Simulation summary

crystal	system	theory	remark	total electron ionization cross section at 10 eV [Å²]	total electron ionization cross section at 12 eV [Å²]	total electron ionization cross section at 15 eV [Å²]	total electron ionization cross section at 20 eV [Å²]	total electron ionization cross section at 30 eV [Å²]	total electron ionization cross section at 50 eV [Å²]
gaseous InCl(NH2)	name: amidochloroindium	binary-encounter-Bethe (BEB) theory on Hartree-Fock orbitals with an ωB97M-V threshold	not checked against measurements	0.176	0.529	1.87	4.07	6.82	9.21